formula; symmetry; system; measured; functional; remark; result
wurtzite GaN; P63mc; In on Ga's site next to interstitial N, net spin 1 μB at charge 0 and 0 μB at charge -1; -; DD-r²SCAN; the pair isn't bound at some charges; "acceptor ionization energy (0/-) 2.89 eV; transition level ε(0/-) measured down from the CBM 0.81 eV"
As on W's site in free-standing monolayer 2H-WSe2; -; -; -; rev-vdW-DF2; such values missed their lab check; "transition level ε(-/2-) measured from the VBM 2.02 eV; transition level ε(-/2-) measured down from the CBM -0.42 eV; defect level ε(-1/-2) with respect to the vacuum level -3.29 eV"
In3AlAs4; P-43m; Re on Al's site, an ordered alloy; -; HSE06; "spin-orbit coupling matters here, and is left out; less sure for a partly filled d or f shell; a charge may not be stable"; "transition level ε(2+/+) measured from the VBM 0.20 eV; transition level ε(2+/+) measured down from the CBM 0.83 eV"
zinc-blende ZnTe; -; Fe incorporated on the Zn sublattice, net spin 4 μB at charge 0 and 3 μB at charge -1; -; DD-r²SCAN; -; "acceptor ionization energy (0/-) 1.85 eV; transition level ε(0/-) measured down from the CBM 0.64 eV"
monoclinic HfO2; P21/c; Y on Hf's site next to interstitial H, net spin 1 μB at charge -1 and 0 μB at charge -2, in a metastable form at charge -1; -; DD-r²SCAN; "one charge is never the lowest (negative U); the pair isn't bound at some charges"; "transition level ε(-/2-) measured from the VBM 3.32 eV; transition level ε(-/2-) measured down from the CBM 3.26 eV"
sphalerite ZnSe; -; Ti incorporated on the Zn sublattice, net spin 1 μB at charge +1 and 2 μB at charge 0; ZnSe (F-43m): defect level above the valence band 1.75 eV (for Ti, donor (0/+), substitutional on cation site); DD-r²SCAN; -; "transition level ε(+/0) measured from the VBM 1.45 eV; donor ionization energy (+/0) 1.36 eV"
4H-SiC; -; B–Mg defect pair (B_C–Mg_Si), on the quasi-cubic site of C and the quasi-cubic site of Si, net spin 2 μB at charge +1 and 1 μB at charge 0, in a metastable form at charge 0; -; HSE06; one charge is never the lowest (negative U); "transition level ε(+/0) measured from the VBM 2.34 eV; donor ionization energy (+/0) 0.80 eV"
ordered Mg0.25Zn0.75Se; P-43m; Nb incorporated on the Mg sublattice, an ordered alloy; -; HSE06; "less sure for a partly filled d or f shell; a charge may not be stable; the host's gap may be too narrow"; "transition level ε(3+/2+) measured from the VBM 0.16 eV; transition level ε(3+/2+) measured down from the CBM 2.48 eV"
Si2CN4; Aea2; Zr incorporated on the C sublattice; -; DD-RSH-CAM; "less sure for a partly filled d or f shell; the carriers may be the host's own; a charge may not be stable"; "transition level ε(2+/+) measured from the VBM 1.37 eV; transition level ε(2+/+) measured down from the CBM 6.09 eV"
diamond-cubic Ge; Fd-3m; As on Ge's site next to P on Ge's site, net spin 1 μB at charge +1 and 0 μB at charge 0, in a metastable form at charge 0; -; DD-r²SCAN; the pair isn't bound at some charges; "transition level ε(+/0) measured from the VBM 0.39 eV; donor ionization energy (+/0) 0.32 eV"
an adatom of Si on free-standing monolayer MoSi2N4; -; -; -; r²SCAN+rVV10 + spin-orbit coupling; such values missed their lab check; "transition level ε(+/0) measured from the VBM 0.37 eV; donor ionization energy (+/0) 1.53 eV; defect level ε(+1/0) with respect to the vacuum level -5.10 eV; acceptor ionization energy (0/-) 2.03 eV; transition level ε(0/-) measured down from the CBM -0.13 eV; defect level ε(0/-1) with respect to the vacuum level -3.44 eV"
alpha-Al2O3; R-3c; Mg on Al's site next to Y on Al's site, in its lowest form at each charge; -; HSE06; not checked against measurements; "transition level ε(+/0) measured from the VBM 0.41 eV; pressure coefficient of the (+1/0) transition level relative to the valence band maximum -13 meV/GPa; pressure coefficient of the energy separation from the (+1/0) level up to the CBM 64 meV/GPa"
nickel interstitial in amorphous Al2SiO5; -; mean over cells' lowest sites; -; r2SCAN; "not checked against measurements; a learned potential made the glass"; "transition level ε(2+/+) measured from the VBM 1.98 eV; transition level ε(+/0) measured from the VBM 3.16 eV; acceptor ionization energy (0/-) 3.49 eV"
wurtzite AlN; P63mc; C incorporated on the Al sublattice, net spin 1 μB at charge -2 and 0 μB at charge -3, in a metastable form at charge -3; -; r2SCAN; "it has rearranged away from the named sites; one charge is never the lowest (negative U); this method missed its lab check"; "transition level ε(2-/3-) measured from the VBM 4.66 eV; transition level ε(2-/3-) measured down from the CBM 0.25 eV"
ordered Mg0.125Zn0.875Se; F-43m; Bi incorporated on the Mg sublattice, an ordered alloy; -; r²SCAN with HSE06 band edges + a polaron self-interaction correction; "spin-orbit coupling matters here, and is left out; the host's gap may be too narrow"; "transition level ε(+/0) measured from the VBM 2.07 eV; donor ionization energy (+/0) 0.43 eV"
substitutional Si on the Ge site in a freestanding puckered GeSe monolayer; -; -; -; HSE06; such values missed their lab check; "transition level ε(+/0) measured from the VBM -0.06 eV; donor ionization energy (+/0) 1.96 eV; defect level ε(+1/0) with respect to the vacuum level -5.17 eV"